Calculated properties

* hydroxylated monoclinic HfO2(001), with 7.6 bridging OH per nm², then modified (added HCl: 7.6 per nm²), recoil ejection of HCl from the surface, kick along the outward normal to the group HCl as a whole, which has no covalent bonds to the surface and whose Cl is outermost, 1.06 nm² cell at 0 K: RPBE on r2SCAN geometries (remark: not checked against measurements) unrelaxed removal energy of neutral HCl (all atoms fixed) 0.10 eV
* fluorinated α-Al$_{2}$O$_{3}$(0001) (15.3 bridging F nm⁻²), recoil ejection of AlF3 from the surface, kick along the outward normal to the group AlF3 as a whole with ligands that it shared with its neighbours, which has 3 Al-O and 3 F-Al bonds to the surface and whose Al lies 0.84 Å below the highest atom, 1.37 nm² cell at 0 K: PBEsol on r2SCAN geometries (remark: not checked against measurements) unrelaxed removal energy of neutral AlF$_{3}$ (all atoms fixed) 8.39 eV
* hydrogen-terminated silicon (110) surface (one H per topmost atom) after uptake of 0.8 HCl per square nanometer, recoil ejection of SiH2 from the surface, kick along the outward normal to the group SiH2 as a whole, which has 2 Si-Si bonds to the surface and whose Si lies 1.36 Å below the highest atom, 1.25 nm² cell at 0 K: RPBE on r2SCAN geometries (remark: the same calculation in r2SCAN missed its lab check on differences between elements' cohesive energies) unrelaxed removal energy of neutral SiH$_{2}$ (all atoms fixed) 4.63 eV
* HBr-modified a-InGaZnO$_{4}$ (0.9 HBr per nm² added to the bare surface), recoil ejection of Br from the surface, kick along the outward normal to the Br atom, which has 2 Br-Zn bonds to the surface and is outermost, 1.16 nm² cell at 0 K: HSE06 on r2SCAN geometries (remark: not checked against measurements; not converged with the k-mesh; a learned potential made the glass) E$_{removal}$ (neutral Br to infinite separation, unrelaxed) 4.24 eV